DFT results

ordered In0.75Ga0.25As in P-4m2 / DFT-r2SCAN / atomic volume 27.0 Å³/atom